First-principles data

CdCu2ZnO4 (cadmium copper zinc oxide) [P-42m, tetragonal] by MS-B86bl (remark: doubtful: the cell and its end members may not have kept one structure) → formation energy referenced to the P-43m phases of Cd3ZnO4 and Cu3ZnO4 -28.97 meV/atom